Compound; Space group; Case; Theory; Result
Sb2SeO6; Ccce; -; r²SCAN; calculated smallest direct gap 1.898 eV
rhombohedral sulfur; -; -2.25% (11-20) biaxial strain, out-of-plane dimension fixed; HSE06+D3; "calculated smallest direct gap 3.430 eV; median energy of the optical transitions 8.377 eV"
BaSrCa2Sb2O; I4mm; -; DSH; calculated smallest direct gap 1.337 eV
GeTiO3; P4mm; -; OFR2; calculated smallest direct gap 2.725 eV
Rb2CaMgSb2; P-4m2; [001] axis strained uniaxially by +0.5%; PBEsol+D3; calculated smallest direct gap 1.162 eV
C6H8As2; P21/c; at 8 GPa; HSE06+D3(BJ); "calculated smallest direct gap 1.444 eV; hole mass (harmonic mean over directions) 0.355 m_e"
Sr3WS6; C2/m; -; GW (G0W0@HSE06); "calculated smallest direct gap 1.292 eV; median energy of the optical transitions 2.752 eV"
InGaPSb; P3m1; -; HSE; calculated smallest direct gap 0.598 eV
Cs4ZnCdSb2H2; Pm; [001] axis strained uniaxially by +1%; GLLB-SC; calculated smallest direct gap 2.479 eV
K2ScInO4; P-6m2; -; WC; calculated smallest direct gap 2.510 eV
Ag2UF8; I4/mmm; -; r²SCAN; calculated smallest direct gap 1.121 eV
C18H14O2S2; P-1; -; OFR2; calculated smallest direct gap 1.116 eV